An O atom (bonded to 2 In and 2 Zn; 3.86 Å from the defect) at interstitial H (charge +1; as a hydroxyl; nearest metals Zn at 2.3 Å, Ga at 2.4 Å, Zn at 2.4 Å, In at 2.6 Å and Zn at 2.7 Å) in InGaZnO₄ (amorphous, quench rate = 3 K/ps) was studied in HSE06 on r2SCAN geometries (remark: such values missed their lab check; a learned potential made the glass), where its quadrupole coupling C_Q of ¹⁷O equals -4.56 MHz.